First-principles data

formula	symmetry	case	method	remark	result
Ta₅MoN₆	P31m, trigonal	N-site C (CN) (next to 5 Ta), 1 of 18 replaced	r²SCAN	-	DOS within ~0.4 eV of E_F 0.203 states/eV per atom
CaZnTa₂N₂O₄	I4̄2m, tetragonal	-	r²SCAN	-	ΔH_mix relative to CaTaNO₂ (I4/mcm) and ZnTaNO₂ (I4/mcm) -3.578 meV per atom
CoAuCuSn₃	P3̄m1, trigonal	(101̄0) surface, 10.6 Å thick film	GGA-PBEsol	-	surface formation energy 1.1 J/m2
hexagonal RhB	-	(101̄0) surface, 8.7 Å thick film	r²SCAN	-	electron work function 4.3 eV
Nb	Im3̄m, cubic	-	HSE	-	DOS within ~0.4 eV of E_F 1.160 states/eV per atom
Li₂ZrF₆	P3̄1m, trigonal	(101̄1) surface, 9.5 Å thick film	DFT-LDA	doubtful: it includes the strain energy of another functional's geometry	surface formation energy 0.6 J/m2
RhNiP	P-62m	(10-10) surface, 10.2 Å film	r²SCAN	-	surface formation energy 1.7 J/m2
Ti₃AgTe₆	R3̄, rhombohedral	-	HSE	doubtful: it includes the strain energy of another functional's geometry	enthalpy of formation -0.7 eV per atom
LaPt2Ge	Pnma	(110) surface, 7.7 Å film	vdW-DF3-opt2	-	electron work function 3.9 eV
ordered Mg₀.₂₅Cd₀.₂₅Zn₀.₅Te	R3m, rhombohedral	neutral Te vacancy (VTe) (next to 3 Mg and 1 Zn), 32 atoms per supercell, pure elements as reference	r²SCAN	-	E_f 3.8 eV
MgLa₂	Cmcm, orthorhombic	-	PET-OMat-S (machine-learned potential)	-	volume per atom 34 A^3/atom
MoP2	Cmc21	Zr substituting for Mo, 1 in 12	r²SCAN	-	length of lattice vector a 3.200 Å; b-axis length 11.24 Å; unit cell dimension c 5.014 Å; ⟨d_NN⟩ (dopant site, 7-fold coordination) 2.598 Å; lattice volume change on a per-atom basis 1.905 %
VSn₂	P6₄22, hexagonal	(0001) surface, 9.7 Å thick film	HSEsol	doubtful: it includes the strain energy of another functional's geometry	surface formation energy 0.6 J/m2
Li2AlGaSeTe3	P1	-	AM05	-	enthalpy of formation -0.7 eV per atom
Pd2In3	P-3m1	Nb substituting for Pd, 16.7% Nb	r²SCAN	-	DOS within ~0.4 eV of E_F 0.429 states/eV per atom
LiCa2NSe	P4/mmm	O substituting for N, 1 in 8	HSE	-	computed largest energy gap near the Fermi level 1.750 eV; computed electronic gap between occupied and empty levels 0.000 eV
YIr₃	C2/m, monoclinic	(100) surface, 12.9 Å thick film	vdW-DF-cx	-	DOS within ~0.2 eV of E_F 0.966 states/eV per atom
B₅N₃PAs	Imm2, orthorhombic	-	CAM-B3LYP	-	computed largest energy gap near the Fermi level 4.371 eV; computed electronic gap between occupied and empty levels 4.371 eV
NbMo₂ReS₈	Pmm2, orthorhombic	-	rVV10	-	DOS within ~0.4 eV of E_F 0.435 states/eV per atom
CaAlSiH	P3m1, trigonal	(112̄0) surface, 4.1 Å thick film	HSE	-	ionization energy 4.1 eV
Sc₅AsSe₄	Immm, orthorhombic	(100) surface, 7.6 Å thick film	GGA-PBEsol	-	electron work function 3.5 eV
HfTi₅N₆	P4/mmm, tetragonal	neutral N vacancy (VN) (site 3 of 4), 48 atoms per supercell, pure elements as reference	SOGGA	doubtful: it includes the strain energy of another functional's geometry	E_f 2.9 eV
OsTe₂	Pnnm, orthorhombic	(010) surface, 6.4 Å thick film	DFT-LDA	doubtful: the gap is so narrow that the bands may be crossed or inverted	computed band gap 0.0 eV
BaCu₂O₃	P2/m, monoclinic	-	r²SCAN	-	computed band gap 0.0 eV